| compound | space group | case | functional | result |
|---|---|---|---|---|
| AgTaO3 | No. 167 | - | WC | calculated bandgap 1.9 eV |
| KNa2POS3 | Cm | - | r2SCAN | enthalpy of formation -1.4 eV/atom |
| Cd3SSeTe | No. 44 | - | LDA | lowest q = 0 optical phonon frequency ν_opt (minus sign if imaginary) 33.96 1/cm |
| In3AlSb3As | No. 8 | -0.5% uniaxial strain along [100] | LDA | cell volume per atom 31 A^3/atom |